[r2SCAN meta-GGA] grain boundary diffusion of Pt along the Σ3(111)[1-10] symmetric tilt boundary of fcc Cu (remark: this method missed its lab check): Pt_Cu–V_Cu pair migration barrier along [1-10] = 1.12 eV, Pt_Cu–V_Cu pair migration barrier along [11-2] = 1.12 eV